Simulation summary

| formula | space group | theory | ΔE_mix vs. F4̄3m InP and F4̄3m AlP [meV/atom] |
|---|---|---|---|
| ordered Al₀.₅In₀.₅P | P4̄m2 | GFN1-xTB (tight binding) | -192.9 |